DFT results

Formula & Space group & System & Theory & Mean transverse normal strain [%] \\
\hline
Hf$_6$NiGa$_2$ & P$\bar{6}$2m & -1.5% strain applied along the [0001] axis & DFT-r2SCAN & 0.390 \\